First-principles data

1. bare monoclinic HfO2(-111), surface Hf atom (bonded to 6 O, and to O of the adsorbate; 1.3 Å below the adsorbate-free surface's top heavy atom) beside reacted SiMe3(OH) (split into C3H9OSi (on Hf) and H (on O)), coverage 0.76 per nm²: r²SCAN ΔSCF on r²SCAN+rVV10 geometries (remark: its lab check passed, but had no case like this; other products may be lower; less sure for a transition metal in a compound) Hf 4f7/2 binding energy shift relative to the substrate peak -0.26 eV, Hf 4f7/2 core-level shift excluding final-state screening, relative to the same line of the substrate -0.38 eV, ΔBE_final(Hf 4f7/2) vs. substrate peak 0.12 eV